First-principles data

La3RhSe2 [I4/mmm], (100) surface, 8.5 Å film | r2SCAN | workfunction 2.75 eV
(100) Sc<sub>4</sub>Zr<sub>5</sub> surface [I4/mmm], 9.5 Å thick layer | PBEsol | workfunction 3.24 eV
(100) Sr<sub>2</sub>Ga<sub>3</sub> surface [Fdd2], 10.4 Å thick layer | SG4 | workfunction 2.26 eV
(100) La<sub>2</sub>Rh<sub>2</sub>In surface [P4/mbm], 7.6 Å thick layer | HSE06 | workfunction 2.18 eV
Y5Sn3 [I4/mcm], (101) surface, 10.8 Å film | r2SCAN | workfunction 3.36 eV
(11-20) TiVN surface [P3m1], 5.8 Å thick layer | EV93 | workfunction 2.94 eV
(110) MgZrPdAg surface [F-43m], 9.3 Å thick layer | r2SCAN | workfunction 3.84 eV
(001) Pd<sub>2</sub>Au<sub>2</sub>Ag<sub>3</sub> surface [C2/m], 12.5 Å thick layer | PBEsol | workfunction 4.54 eV
BaRhIrSn2 [P4/nmm], (100) surface, 6.9 Å film | r²SCAN+SOC | workfunction 3.57 eV
(110) Co<sub>5</sub>Ga<sub>4</sub>Al surface [P4/mmm], 6.0 Å thick layer | r2SCAN | workfunction 4.90 eV
(001) perovskite YRuO<sub>3</sub> surface, 10.2 Å thick layer | PBEsol (remark: doubtful: the cells may be in different spin or electronic states, so their differences needn't come from the stated change) | workfunction 4.01 eV
(11-20) Cu<sub>3</sub>Al<sub>4</sub> surface [R3m], 6.8 Å thick layer | r2SCAN | workfunction 4.29 eV
(100) Hf<sub>2</sub>Zr<sub>3</sub>C<sub>5</sub> surface [C2/m], 19.0 Å thick layer | r²SCAN+SOC | workfunction 3.58 eV
(001) LaAuIn surface [Pnma], 12.3 Å thick layer | AM05 | workfunction 2.55 eV
VPd<sub>3</sub>Cu<sub>2</sub>, slab model of the (101) surface, film thickness ca. 13 Å, Miller indices {301} in the underlying tetragonal lattice, Zn substitution at the outermost Cu positions | PBEsol | workfunction 4.43 eV
Ag4In [R-3m], (10-11) surface, 5.1 Å film | PBEsol | workfunction 4.28 eV
UWC2 [Pnma], (001) surface, 16.5 Å film | r2SCAN | workfunction 4.88 eV
TaWO4 [Pmn21], (100) surface, 8.3 Å film | r2SCAN | workfunction 3.57 eV
Ta4W2Mo3 [P-3m1], (10-10) surface, 15.6 Å film | r2SCAN | workfunction 4.05 eV
(100) Zr<sub>2</sub>AgAl surface [I4/mmm], 4.3 Å thick layer | r2SCAN | workfunction 3.66 eV
Ba5ZnIn2, (010) film, about 7 Å thick (on the ordered crystal's own axes) | PBEsol | workfunction 2.22 eV
NiF3 [R-3], (11-20) surface, 9.6 Å film | vdW-DF | workfunction 8.28 eV
Pt3Ag [R-3m], (11-20) surface, 4.1 Å film | r²SCAN+SOC | workfunction 4.95 eV
Au<sub>2</sub>SiTe<sub>4</sub>, slab model of the (101) surface, film thickness ~10 Å, plane indexed on the ordered lattice, Se replacing the outermost Te atoms | MVS | workfunction 5.49 eV
(100) RhAg<sub>2</sub>Zn<sub>5</sub> surface [I4/mmm], 9.8 Å thick layer | HSE06 | workfunction 4.34 eV
MgZr2Pt, (110) film, about 12 Å thick | HSE06 | workfunction 3.89 eV
V4ZnGeC2 [P-6m2], (11-20) surface, 5.9 Å film | PBEsol | workfunction 3.96 eV
HfAu<sub>4</sub>Ga, slab model of the (100) surface, ~7 Å thick ({110} of the parent tetragonal lattice) | r2SCAN | workfunction 4.75 eV
La<sub>2</sub>Rh<sub>2</sub>Zn, slab model of the (001) surface, film thickness ~12 Å, plane indexed on the ordered lattice, Pt replacing the outermost Rh atoms | LDA | workfunction 3.99 eV
(110) Ba<sub>2</sub>Mg<sub>3</sub>Pt<sub>2</sub> surface [C2/m], 4.0 Å thick layer | WC | workfunction 2.19 eV
(010) V<sub>11</sub>Cr surface [Cmmm], 18.8 Å thick layer | HSEsol | workfunction 5.05 eV
ZrPd2In, (110) film, about 7 Å thick, with Al for the outermost In | HSE06 | workfunction 4.24 eV